DFT (PBEsol) gives cubic ordered Rb0.25Li0.75I (space group No. 221) (remark: doubtful: the cell and its end members may not have kept one structure) an energy of mixing from RbI and LiI in the Fm-3m structure of 157.9 meV/atom. DFT-LDA gives tetragonal ordered Rb0.5Li0.5I (space group No. 123) (remark: doubtful: it includes the strain energy of another functional's geometry) an energy of mixing from RbI and LiI in the Fm-3m structure of 160.8 meV/atom.